Computed values

* orthorhombic CaCuO2 (space group No. 63), (0 0 1) facet, 5.7 Å film: r²SCAN surface energy σ 1.26 J/m2
* RbTbZnTe3 (space group Cmcm), neutral Zn vacancy, 36-atom cell, from the pure elements: PET-OMat-S (machine-learned potential) (remark: not the ground state) E_f 2.14 eV
* tetragonal VMn5Ga4 (space group No. 123): GGA-PBEsol lowest Γ-point phonon frequency excluding acoustic modes (imaginary reported as negative) 74.02 1/cm
* trigonal Pt2In3 (space group No. 164), Ge_Pt, 1 in 12: optB88-vdW density of states within about 0.4 eV of the Fermi energy 0.318 states/eV per atom
* cubic Hf2MoPd (space group No. 225): r2SCAN+D3(BJ)+SOC ΔE_f -0.42 eV atom⁻¹
* tetragonal Sc2NiAl4Ge2 (space group No. 139): LDA (remark: doubtful: it includes the strain energy of another functional's geometry) ΔE_f -0.64 eV atom⁻¹
* tetragonal LaAu2ZnGa (space group No. 119), (1 0 0) facet, 8.6 Å film: r²SCAN work function φ 3.75 eV
* tetragonal Pd12InSb3 (space group No. 123): GAM density of states within about 0.4 eV of the Fermi energy 0.444 states/eV per atom
* tetragonal BaAu2Sn2 (space group No. 129), (1 0 0) facet, 9.5 Å film: LDA (remark: doubtful: it includes the strain energy of another functional's geometry) surface energy σ 0.80 J/m2
* hcp Fe (space group P63/mmc), Ru substituting for Fe, 1 in 36: GGA-PBEsol (remark: doubtful: the run may have ended in a false, metastable or unconverged electronic or spin state) electron spin polarization in an energy window around E_F 0.14 %, total spin magnetic moment of the cell 0.183 μB, highest spin moment of any atom 0.781 μB
* orthorhombic YTaN2O (space group No. 26): HSE12+SOC incompressibility 187 GPa
* monoclinic SnPbSeTe (space group No. 5): GGA-PBEsol V/N 30.2 Å^3/atom